- hydrolytic splitting of the Ge–Ge bond of the Ge model cluster Ge(OH)3-GeH3 in water with the help of NH3, explicit solvation by 3 further H2O, 1 mol dm⁻³ etchant, by an associative mechanism: PBE0-D3(BJ)/SMD//B3LYP-D4 (remark: this method missed its lab check) ΔG of the reactant complex vs. separated reactants (25 °C) 17.1 kJ/mol, Gibbs free energy of the first transition state (Ge-O bond formation and H transfer) relative to the separated reactants at 25 °C 44.4 kJ/mol, free energy of intermediate 1 (adduct) at 25 °C with respect to the separated reactants 38.8 kJ/mol, G(TS2) − G(separated reactants) for the Ge–Ge bond-breaking step at 25 °C 97.9 kJ/mol, Gibbs energy of the 2nd intermediate with respect to the infinitely separated reactants at 25 °C (bond ruptured, new group attached to the centre) 91.7 kJ/mol, ΔG‡ for H transfer via TS3 measured from the separated reactants at 25 °C 102.8 kJ/mol
- reaction of Si(OH)F2-OH with HF and HCl in water that cleaves its Si-O bond, reactants plus 3 explicit H2O, preformed etchant complex conc. 1 M, associative mechanism: ωB97M-V/SMD//B3LYP-D4 (remark: this method missed its lab check) ΔG of the reactant complex vs. separated reactants (25 °C) 16.2 kJ/mol, Gibbs free energy of the first transition state (Si-F bond formation and H transfer) relative to the separated reactants at 25 °C 39.7 kJ/mol, free energy of intermediate 1 (adduct) at 25 °C with respect to the separated reactants 13.8 kJ/mol, G_rel of the 2nd TS (H transfer, 25 °C, reference: reactants at infinite separation) 27.4 kJ/mol, ΔG(separated reactants → adduct Int2) at 25 °C 4.8 kJ/mol, G_rel of the 3rd TS (Si-O bond-breaking step, T = 25 °C, zero at isolated reactants) 18.9 kJ/mol
- F⁻ attack on an Y(OH)F(H2O)-OY(OH)2(H2O) cluster representing Y2O3 with Y–O bond rupture in aqueous medium, 3 additional explicit H₂O, etchant at 1 mol L⁻¹, path starting with binding of the new group at the metal center: LC-ωPBE-D3(BJ)/SMD//B3LYP-D4 (remark: this method missed its lab check; includes the metal's uptake of water; the metal may hold too few waters; forms with a further bridge, which can be much lower, were left out) ΔG of the reactant complex vs. separated reactants (25 °C) -49.6 kJ/mol, relative Gibbs energy of TS1 (Y-F formation, 25 °C, separated reactants taken as zero) -23.6 kJ/mol, free energy of the product complex with respect to the isolated reactants at 25 °C -35.4 kJ/mol
- Si(SiH3)3-H + H2O2 reaction (aqueous Si-H oxidation, cluster model of Si), +3 explicit H2O, 1 M etchant, 1-step oxidation: DLPNO-CCSD(T)/CBS//B3LYP-D4 plus ωB97M-V/SMD solvation (remark: this method missed its lab check) ΔG of the reactant complex vs. separated reactants (25 °C) 32.9 kJ/mol, ΔG‡ relative to separated reactants (Si-O and H-O forming, Si-H and O-O breaking, 25 °C) 151.6 kJ/mol, free energy of the product complex with respect to the isolated reactants at 25 °C -382.5 kJ/mol
- the aqueous cleavage of the Sn-O bond of Sn(OH)3-OSn(OH)3 (a cluster model of SnO2) by water (helped by NH3), 3 further explicit waters, etchant at 1 mol/L, hydrolysis: ωB97M-V/SMD//B3LYP-D4 (remark: this method missed its lab check; includes the metal's uptake of water; the metal may hold too few waters; forms with a further bridge, which can be much lower, were left out) ΔG of the reactant complex vs. separated reactants (25 °C) -126.1 kJ/mol, Gibbs free energy of activation for Sn–O bond cleavage at 25 °C relative to the separated reactants -78.9 kJ/mol, free energy of the product complex with respect to the isolated reactants at 25 °C -82.7 kJ/mol